Calculated properties

Ba4Bi3SbO12 in C2/m / r²SCAN+SOC (remark: The undoped crystal's own electrons and holes change the coefficient by 10 μV/K or more up to 10¹⁸ per cm³ at 900 K, and the second set's often at heavier doping and lower temperature too. Those values hang on the gap, and on giving electrons and holes the same relaxation time. r2SCAN usually makes a gap too narrow. HSE06 gives these bands a gap of 1.33 eV) / S (undoped, τ ∝ 1/DOS, 600 K): -624 uV/K / S (undoped, τ ∝ 1/DOS, 900 K): -344 uV/K
tetragonal CdCu₂GeS₄ in I-42m / r²SCAN+SOC (remark: The undoped crystal's own electrons and holes change the coefficient by 10 μV/K or more up to 10¹⁹ per cm³ at 900 K, and the second set's often at heavier doping and lower temperature too. Those values hang on the gap, and on giving electrons and holes the same relaxation time. r2SCAN usually makes a gap too narrow. HSE06 gives these bands a gap of 1.60 eV) / S (undoped, τ ∝ 1/DOS, 600 K): -598 uV/K / S (undoped, τ ∝ 1/DOS, 900 K): -382 uV/K
tetragonal As₄Ga₂SiZn in I-42m / HSE06+SOC / S (undoped, τ ∝ 1/DOS, 900 K): -667 uV/K
Cu2HgSnSe3S in Cm / r²SCAN+SOC (remark: The undoped crystal's own electrons and holes change the coefficient by 10 μV/K or more up to 10¹⁹ per cm³ at 300 K, up to 10²⁰ at 600 K and up to 10²⁰ at 900 K, and the second set's often at heavier doping and lower temperature too. Those values, of which some even have their sign reversed, hang on the gap, and on giving electrons and holes the same relaxation time. r2SCAN can close a real gap. HSE06 gives these bands a gap of 0.40 eV) / S (undoped, τ ∝ 1/DOS, 300 K): -77 uV/K / S (undoped, τ ∝ 1/DOS, 600 K): -54 uV/K / S (undoped, τ ∝ 1/DOS, 900 K): -41 uV/K
galena (PbS) / r²SCAN+SOC (remark: The undoped crystal's own electrons and holes change the coefficient by 10 μV/K or more up to 10¹⁸ per cm³ at 300 K, up to 10¹⁹ at 600 K and up to 10¹⁹ at 900 K, and the second set's often at heavier doping and lower temperature too. Those values hang on the gap, and on giving electrons and holes the same relaxation time. r2SCAN usually makes a gap too narrow. HSE06 gives these bands a gap of 0.29 eV) / S (undoped, τ ∝ 1/DOS, 300 K): 9 uV/K / S (undoped, τ ∝ 1/DOS, 600 K): 3 uV/K / S (undoped, τ ∝ 1/DOS, 900 K): -4 uV/K
orthorhombic AlGaInSb₃ in Imm2 / r²SCAN+SOC (remark: The undoped crystal's own electrons and holes change the coefficient by 10 μV/K or more up to 10¹⁸ per cm³ at 600 K and up to 10¹⁹ at 900 K, and the second set's often at heavier doping and lower temperature too. Those values, of which some even have their sign reversed, hang on the gap, and on giving electrons and holes the same relaxation time. r2SCAN usually makes a gap too narrow. HSE06 gives these bands a gap of 0.72 eV) / S (undoped, τ ∝ 1/DOS, 300 K): -740 uV/K / S (undoped, τ ∝ 1/DOS, 600 K): -376 uV/K / S (undoped, τ ∝ 1/DOS, 900 K): -254 uV/K
cubic NaO₄Pt₃ in Pm-3n / r²SCAN+SOC (remark: The undoped crystal's own electrons and holes change the coefficient by 10 μV/K or more up to 10²¹ per cm³ at 300 K, up to 10²¹ at 600 K and up to 10²¹ at 900 K, and the second set's often at heavier doping and lower temperature too. Those values hang on the overlap, and on giving electrons and holes the same relaxation time. r2SCAN can close a real gap) / S (undoped, τ ∝ 1/DOS, 300 K): 12 uV/K / S (undoped, τ ∝ 1/DOS, 600 K): 23 uV/K / S (undoped, τ ∝ 1/DOS, 900 K): 26 uV/K
In2Te5 in I4/m / HSE06+SOC / S (undoped, τ ∝ 1/DOS, 900 K): -548 uV/K
trigonal Bi₂Ca₂Se₅ in P-3m1 / HSE06+SOC / S (undoped, τ ∝ 1/DOS, 600 K): -400 uV/K / S (undoped, τ ∝ 1/DOS, 900 K): -267 uV/K
tetragonal Ag₂MgO₄ in I4₁/a / r²SCAN+SOC (remark: The undoped crystal's own electrons and holes change the coefficient by 10 μV/K or more up to 10¹⁸ per cm³ at 900 K, and the second set's often at heavier doping and lower temperature too. Those values hang on the gap, and on giving electrons and holes the same relaxation time. r2SCAN usually makes a gap too narrow; The holes are so heavy that they may hop rather than move in bands, which the calculation assumes) / S (undoped, τ ∝ 1/DOS, 900 K): -745 uV/K
hexagonal AsBa₃N in P6₃/mmc / HSE06+SOC / S (undoped, τ ∝ 1/DOS, 900 K): 318 uV/K
B2 BeTi / HSE06+SOC / S (undoped, τ ∝ 1/DOS, 300 K): 2 uV/K / S (undoped, τ ∝ 1/DOS, 600 K): 2 uV/K / S (undoped, τ ∝ 1/DOS, 900 K): 4 uV/K
cubic Ba₂BiInO₆ in Fm-3m / r²SCAN+SOC (remark: The undoped crystal's own electrons and holes change the coefficient by 10 μV/K or more up to 10¹⁹ per cm³ at 300 K, up to 10²⁰ at 600 K and up to 10²¹ at 900 K, and the second set's often at heavier doping and lower temperature too. Those values, of which some even have their sign reversed, hang on the gap, and on giving electrons and holes the same relaxation time. r2SCAN usually makes a gap too narrow. HSE06 gives these bands a gap of 0.89 eV) / S (undoped, τ ∝ 1/DOS, 300 K): -125 uV/K / S (undoped, τ ∝ 1/DOS, 600 K): -73 uV/K / S (undoped, τ ∝ 1/DOS, 900 K): -59 uV/K
rhombohedral FeNiSb₂Ti₂ in R3m / r²SCAN+SOC (remark: The undoped crystal's own electrons and holes change the coefficient by 10 μV/K or more up to 10¹⁹ per cm³ at 900 K, and the second set's often at heavier doping and lower temperature too. Those values hang on the gap, and on giving electrons and holes the same relaxation time. HSE06 gives these bands a gap of 1.50 eV) / S (undoped, τ ∝ 1/DOS, 600 K): 715 uV/K / S (undoped, τ ∝ 1/DOS, 900 K): 429 uV/K
monoclinic CdCu₂SSnTe₃ in Cm / r²SCAN+SOC (remark: The undoped crystal's own electrons and holes change the coefficient by 10 μV/K or more up to 10¹⁸ per cm³ at 300 K, up to 10¹⁹ at 600 K and up to 10²⁰ at 900 K, and the second set's often at heavier doping and lower temperature too. Those values, of which some even have their sign reversed, hang on the gap, and on giving electrons and holes the same relaxation time. r2SCAN usually makes a gap too narrow. HSE06 gives these bands a gap of 0.62 eV) / S (undoped, τ ∝ 1/DOS, 300 K): -213 uV/K / S (undoped, τ ∝ 1/DOS, 600 K): -155 uV/K / S (undoped, τ ∝ 1/DOS, 900 K): -122 uV/K
HfRuIrAl in F-43m / HSE06+SOC / S (undoped, τ ∝ 1/DOS, 300 K): 784 uV/K / S (undoped, τ ∝ 1/DOS, 600 K): 391 uV/K / S (undoped, τ ∝ 1/DOS, 900 K): 264 uV/K
orthorhombic BiCa₂MgSb in Cmc2₁ / r²SCAN+SOC (remark: The undoped crystal's own electrons and holes change the coefficient by 10 μV/K or more up to 10¹⁹ per cm³ at 600 K and up to 10¹⁹ at 900 K, and the second set's often at heavier doping and lower temperature too. Those values hang on the gap, and on giving electrons and holes the same relaxation time. r2SCAN usually makes a gap too narrow. HSE06 gives these bands a gap of 0.35 eV) / S (undoped, τ ∝ 1/DOS, 300 K): 273 uV/K / S (undoped, τ ∝ 1/DOS, 600 K): 112 uV/K / S (undoped, τ ∝ 1/DOS, 900 K): 51 uV/K
monoclinic BiSTe in C2/m / r²SCAN+SOC (remark: The undoped crystal's own electrons and holes change the coefficient by 10 μV/K or more up to 10²⁰ per cm³ at 300 K, up to 10²⁰ at 600 K and up to 10²¹ at 900 K, and the second set's often at heavier doping and lower temperature too. Those values, of which some even have their sign reversed, hang on the overlap, and on giving electrons and holes the same relaxation time. r2SCAN can close a real gap. HSE06 gives these bands no gap) / S (undoped, τ ∝ 1/DOS, 300 K): -10 uV/K / S (undoped, τ ∝ 1/DOS, 600 K): -55 uV/K / S (undoped, τ ∝ 1/DOS, 900 K): -90 uV/K
rhombohedral DySe₂Tl in R-3m / r²SCAN+SOC / S (undoped, τ ∝ 1/DOS, 900 K): 757 uV/K
orthorhombic Ga2Se3 in Imm2 / HSE06+SOC / S (undoped, τ ∝ 1/DOS, 900 K): -880 uV/K
TeSeO in P21/m / HSE06+SOC / S (undoped, τ ∝ 1/DOS, 900 K): -843 uV/K
monoclinic Ba₂GeS₂Te₂ in P2₁/m / r²SCAN+SOC (remark: The undoped crystal's own electrons and holes change the coefficient by 10 μV/K or more up to 10¹⁸ per cm³ at 900 K, and the second set's often at heavier doping and lower temperature too. Those values hang on the gap, and on giving electrons and holes the same relaxation time. r2SCAN usually makes a gap too narrow. HSE06 gives these bands a gap of 1.49 eV) / S (undoped, τ ∝ 1/DOS, 600 K): -14 uV/K / S (undoped, τ ∝ 1/DOS, 900 K): -70 uV/K
tetragonal H₂Na₂Pd in I4/mmm / HSE06+SOC / S (undoped, τ ∝ 1/DOS, 300 K): -9 uV/K / S (undoped, τ ∝ 1/DOS, 600 K): -20 uV/K / S (undoped, τ ∝ 1/DOS, 900 K): -26 uV/K
Bi3InO7 in C2221 / r²SCAN+SOC (remark: The undoped crystal's own electrons and holes change the coefficient by 10 μV/K or more up to 10¹⁹ per cm³ at 300 K, up to 10²⁰ at 600 K and up to 10²¹ at 900 K, and the second set's often at heavier doping and lower temperature too. Those values, of which some even have their sign reversed, hang on the gap, and on giving electrons and holes the same relaxation time. r2SCAN usually makes a gap too narrow. HSE06 gives these bands a gap of 0.39 eV) / S (undoped, τ ∝ 1/DOS, 300 K): -228 uV/K / S (undoped, τ ∝ 1/DOS, 600 K): -32 uV/K / S (undoped, τ ∝ 1/DOS, 900 K): 61 uV/K